DFT results

Calculations on the B–Zr complex (B_Al–Zr_Al) in wurtzite aluminum nitride (space group P63mc, no. 186) (charge 0, spin 1/2, about C1 symmetry, nucleus: Al with 4 N at 1.89 to 1.91 Å, 5.31 Å from the atom with the most spin) with PBEsol on HSE06 geometries (remark: the isotropic part lacks core polarization) yield a ²⁷Al Fermi contact coupling A_iso of 20.1 MHz and an axial part b of the aluminum-27 hyperfine interaction (A∥ = A_iso + 2b) of 0.82 MHz.